r²SCAN gives Zn3CdHgSeTe4 in #6 (uniaxial strain ∥ [010]: +1.5%) a cell parameter a of 7.559 Å, a b-axis lattice constant of 4.457 Å, a cell parameter along the c axis of 18.06 Å, a ρ_calc of 6.052 g/cm3, a mean nearest-neighbour distance of 2.642 Å and a shortest Hg–X distance (X in the first shell) of 2.787 Å.

HSE06 gives Mg2Pb3S3Se2 in Imm2 a cell parameter a of 4.019 Å, a b-axis lattice constant of 5.856 Å, a cell parameter along the c axis of 20.65 Å, a ρ_calc of 6.317 g/cm3, a mean nearest-neighbour distance of 2.751 Å and a shortest Se–X distance (X in the first shell) of 2.871 Å.

r²SCAN gives Ba2SrRu3O9 in #166 (at 6 GPa) a cell parameter a of 5.604 Å, a cell parameter along the c axis of 21.29 Å, a ρ_calc of 6.966 g/cm3, a mean nearest-neighbour distance of 2.133 Å, a shortest Sr–X distance (X in the first shell) of 2.802 Å and a longest Sr–neighbour distance in the first coordination sphere of 2.830 Å.

r²SCAN predicts that PdSe2 in Pa-3 (at 2 GPa) has a cell parameter a of 6.194 Å, a ρ_calc of 7.388 g/cm3, a mean nearest-neighbour distance of 2.456 Å, a shortest Se–X distance (X in the first shell) of 2.384 Å, a longest Se–neighbour distance in the first coordination sphere of 2.598 Å and a volumetric strain of -2.040 %. Experiment gives PdSe2 (distorted pyrite-type orthorhombic, Pbca) at ambient pressure a density of 6.77 g/cm³.